Simulation summary

InGaZnO4 (R3m) with Ge on 11.1% of the Ga sites (1.4×10²¹ cm⁻³), crystal with Ga and Zn in separate layers, periodic array of neutral dopants, at the undoped r2SCAN lattice, no spin-orbit coupling; DFT (r2SCAN) (remark: not checked against measurements); ratio of doped to pristine band group velocity at the Fermi level, with supercell folding corrected for: 1.01; Bloch character of the unfolded band at the Fermi energy: 97 %; site-projected band weight on Ge (Fermi surface): 3.7 %; host band weight on the substitution site before doping (at the Fermi surface): 1.8 %
I-exchanged Ge(111):H (one H per top Ge atom) with 4.8 H per nm² converted to I, 1.25 nm² slab cell; r2SCAN+rVV10; mean net atomic charge (Bader) before modification, surface Ge that gains 1 added I neighbours: 0.31 e; avg. Bader partial charge, surface Ge carrying 1 added I, after modification: 0.26 e; average backbond length to Ge before the modification for surface Ge bound to 1 of the added I (intact backbonds only): 2.438 Å; average backbond length to Ge after the modification for surface Ge bound to 1 of the added I (intact backbonds only): 2.441 Å
uncovered TiN(100) compared with amorphous SiO2 having an OH density of 4.1 nm⁻², initial uptake of MoCl5 after the inhibitor butylphosphonic acid (100 Pa; a layer with a one-molecule gap in each cell wherever it stays), p_precursor = 10 Pa; transition-state theory on optB88-vdW//r2SCAN+rVV10 (no better than guessing on published processes) (remark: r2SCAN+rVV10 missed its lab check on sticking probabilities; first steps on ideal surfaces, not a film's selectivity; one patch of a glass that a learned potential made; the limits are for a further step that takes 1 s or no time; the slab has a lower form; this approach missed its lab check on selectivity; uptake on TiN(100) is rough); log₁₀ of uptake rate on TiN(100) over SiO2 (lower limit, 250 °C): -2.5; log₁₀ of uptake rate on TiN(100) over SiO2 (lower limit, 400 °C): -4.1; log₁₀ of uptake rate on TiN(100) over SiO2 (lower limit, 550 °C): -4.4; upper limit of log10 of the uptake rate on TiN(100) over that on SiO2 at 250 °C: 0.0; upper limit of log10 of the uptake rate on TiN(100) over that on SiO2 at 400 °C: -0.9; upper limit of log10 of the uptake rate on TiN(100) over that on SiO2 at 550 °C: -1.7
InGaZnO4 in the amorphous state, O atom (bonded to 1 In, 1 Ga and 1 Zn; 1.95 Å from the defect) at an O vacancy holding two H (charge +2; as one H on metal and a hydroxyl; the missing O was bonded to 3 In and 1 Zn; nearest metals In at 1.8 Å, Zn at 2.0 Å, In at 2.4 Å, In at 2.6 Å and Ga at 3.5 Å); LAK on r2SCAN geometries (remark: such values missed their lab check; a learned potential made the glass; includes a lasting rearrangement of the glass); ¹⁷O C_Q: 2.89 MHz
clean (111) surface of iridium, F atom (bonded to Ti; one of 2 alike) of intact adsorbed TiF4, adsorbate coverage of 0.98 per nm²; PBEsol ΔSCF on r2SCAN+rVV10 geometries (remark: not checked against measurements); F 1s core-electron binding energy shift (ΔCEBE) relative to F bound to Ti in an isolated TiF4 molecule once the adsorbate-free substrate's work function is added: -3.84 eV
monoclinic (P21/c) Hf0.5Zr0.5O2 where Al and Ce occupy 12.5% and 6.25% of the cation sites and compensating vacancies occupy 3.12% of the O sites, fully relaxed, single Hf13Zr13Al4Ce2O62 SQS; hybrid DFT (HSE06) (remark: not checked against measurements); average ion-clamped dielectric constant ε∞: 4.30
diamond cubic silicon (Fd-3m), substitutional Be dopant (Be_{Si}), charge -1, spin 1/2, about C3v symmetry, nucleus: Si with 1 Be at 2.20 Å and 3 Si at 2.35 to 2.37 Å, 3.65 Å from the atom with the most spin, mean of 3 alike; r2SCAN on HSE06 geometries (remark: probably depends on the cell's size; the isotropic part lacks core polarization); isotropic HFCC of ²⁹Si: -7.23 MHz; anisotropic HF interaction constant b for ²⁹Si (defined by A∥ = a + 2b): -2.82 MHz
Mg replacing Hf in the TiN(001)/m-HfO2(010)/TiN(001) stack with 3.7 additional O per square nanometre, within the monoclinic HfO2 layer, d = 3.2 Å from the electrode's outermost plane, interface 1, 6 O neighbours, 9.4×10¹³ cm^-2; DFT (r2SCAN) (remark: one site in one model); electrons donated by the defect to the electrode (Bader): -0.71; Mg–O bond length, the shortest bond of the Mg atom: 1.96 Å; Bader charge of the Mg atom: 1.77 e
one Mn atom on suspended single-layer 1T-HfSe2 with a closest-spaced pair of V_Se, one per face, landing site, 46 atoms in the sheet supercell; r2SCAN+rVV10; HOMO energy relative to the vacuum level on the atom's side: -4.76 eV; E_LUMO vs. vacuum level on the side with the atom: -4.65 eV
uncovered W(110) vs. NH2/NH-terminated amorphous Si3N4 (4.3 and 4.3 per nm² respectively), initial uptake of tetrakis(dimethylamido)hafnium after the inhibitor thiophene (100 Pa; a full layer wherever it stays), p_precursor = 10 Pa; transition-state theory on rev-vdW-DF2//r2SCAN+rVV10 (no better than guessing on published processes) (remark: this method missed its lab check on sticking probabilities; first steps on ideal surfaces, not a film's selectivity; one patch of a glass that a learned potential made; the slab has a lower form; this approach missed its lab check on selectivity; uptake on W(110) is rough); log10 of the uptake rate ratio of W(110) to Si3N4 at 150 °C: -8.4; log10 of the uptake rate ratio of W(110) to Si3N4 at 250 °C: -6.8; log10 of the uptake rate ratio of W(110) to Si3N4 at 350 °C: -5.7
transformation of Ta(O)(OH)2(OTa(O)(OH)2) into Ta(O)(OH)2(NH2) and Ta(O)(OH)3 by reaction with NH3 under aqueous conditions, 1 M undissociated species in pure water, implicit solvent only; r2SCAN-D4/SMD//B3LYP-D4 (remark: checked against only a few measurements); ΔrG(25 °C): 59.7 kJ/mol
BN (F-43m), intrinsic stacking fault on (111), under 2% tensile biaxial strain in the plane, repeated every 48 Å; HSE06 on r2SCAN geometries (remark: not checked against measurements; a shift away from the gap comes only from the repetition); calculated bandgap narrowing: -0.038 eV; valence band edge shift with respect to the perfect crystal: -0.006 eV; E_CBM − E_CBM(perfect crystal): 0.033 eV
Rh(111) with adsorbed CO; detailed balance with unit sticking on optB88-vdW//rev-vdW-DF2 (remark: the same calculation in rev-vdW-DF2 missed its lab check on binding energies); log10(kd/s⁻¹) for desorption at 200 °C: -4.6; log10(kd/s⁻¹) for desorption at 300 °C: -1.0; log10(kd/s⁻¹) for desorption at 400 °C: 1.5
bare Cu(111) vs. a-HfO2 (6.7 OH/nm²), initial uptake of tetrakis(tert-butoxo)hafnium with no inhibitor, p_precursor = 10 Pa; transition-state theory on rev-vdW-DF2//r2SCAN+rVV10 (no better than guessing on published processes) (remark: this method missed its lab check on sticking probabilities; first steps on ideal surfaces, not a film's selectivity; one patch of a glass that a learned potential made; this approach missed its lab check on selectivity); log10 of the uptake rate ratio of Cu(111) to HfO2 at 150 °C: -5.1
m-hafnia, Sn–C complex (Sn_{Hf}–C_{O}), charge -2, on the O site with 4 Hf at 2.14 to 2.25 Å, atom: C with 1 Sn at 2.05 Å, 3 Hf at 2.16 to 2.18 Å and 1 O at 2.62 Å, part of the defect; r2SCAN ΔSCF (remark: such values missed their lab check); C 1s core-level binding energy shift relative to interstitial C in charge state +4: -11.83 eV; C 1s BE shift due to initial-state effects, relative to the C_i defect at q = +4: -10.28 eV; final-state contribution to the C 1s core-level shift relative to interstitial C in charge state +4: -1.55 eV
wurtzite AlN, 180° domain wall, (21-30) wall plane, IDB* model, kink interval 2½ cells, step mechanism: kink motion, biaxial strain (in the plane perpendicular to the polarization axis): +3%; HSE06 on r2SCAN+rVV10 geometries (remark: not checked against measurements; small changes of the gap are unreliable); calculated Eg (of a single domain, on the supercell's k-mesh): 5.0 eV; calculated Eg (with the walls, on the supercell's k-mesh): 4.9 eV; valence-band offset relative to a single domain: 0.07 eV; Ec − Ec(single domain): -0.03 eV